When 3C-SiC:V (F-43m, 1.56% of Si sites, [V] = 7.6×10²⁰ cm⁻³) (periodic doping, neutral charge state, lattice vectors held at pristine r2SCAN values, -42m symmetry at the dopant, SOC off) is calculated with TASK on r²SCAN geometries (remark: not checked against measurements; another form is close in energy, and other methods may prefer it), the calculated mean energy of the lowest majority-spin V d gap level relative to the VBM is 1.36 eV, the calculated bottom of the lowest majority-spin V d level in the gap (above the valence band edge) is 1.29 eV, the calculated upper edge of the lowest majority-spin V d gap state, relative to the VBM is 1.41 eV, the occupancy of the lowest-energy majority-spin V d level within the gap is 100 % and the share on V of the lowest majority-spin V d level in the gap is 82 %.